the reaction Ru(CH2CHCH2)2(cod)(g) + 14 HCOOH(g) → Ru(s) + 28 CO(g) + 25 H2(g), cod: 1,5-cyclooctadiene | CCSD(T) with measured sublimation enthalpies | reaction enthalpy at 298 K 20.04 eV